Simulation summary

NbMoSe4 in P-6m2, No. 187 by r2SCAN+rVV10 -> volume 21 Å³ per atom
Ag3Ga in P-6m2, No. 187 by r2SCAN+rVV10 -> volume 17 Å³ per atom
Ni8AlB15O32 in P1, No. 1 by r2SCAN+U -> bulk modulus 204 GPa
strontium digermanide in Pnma, No. 62 by r2SCAN meta-GGA -> net moment 0.0 μB per atom